BaRh in Cmcm was studied in r²SCAN, where its net magnetic moment μ equals 0.00 Bohr magnetons per atom.
Within r2SCAN+rVV10, Ba1 F6 Sn1 in #148 is found to have a mass per unit volume of 5.41 g/cc, an E$_{hull}$ (compound itself excluded from the hull) of -121 meV per atom and a cohesive energy of the solid of 4.80 eV/atom.
Cu1 Ir2 in #164 was studied in r²SCAN, where its mass per unit volume equals 18.40 g/cc, its E$_{hull}$ (compound itself excluded from the hull) equals 61 meV per atom, its cohesive energy of the solid equals 5.97 eV/atom and its electronic DOS g(E$_F$) equals 0.69 per eV per atom.
Within r²SCAN, Be1 Hf1 Si1(11$\bar{2}$4) surface in #194 is found to have a work function Φ of 4.34 eV.
Hf3 O12 Sn4 Ti1 in #6 was studied in r²SCAN, where its calculated band gap equals 2.60 eV.
Within r2SCAN+rVV10, Bi3 O1 Te3(20$\bar{2}$1) surface in #176 is found to have a γ$_{surf}$ of 0.37 J m⁻².
Pb5 Te7 in #12 was studied in r2SCAN+rVV10, where its mass per unit volume equals 7.70 g/cc, its E$_{hull}$ (compound itself excluded from the hull) equals 183 meV per atom, its cohesive energy of the solid equals 2.98 eV/atom and its electronic DOS g(E$_F$) equals 0.46 per eV per atom.
C on P's site in Be2Sn2AsP3 in C2 was studied in a hydrogen-like model (on r2SCAN's band mass) (remark: a hydrogen-like estimate), where its defect acceptor level above the valence band edge equals 0.03 eV and its depth of the deepest CTL from the closest band edge equals 0.03 eV.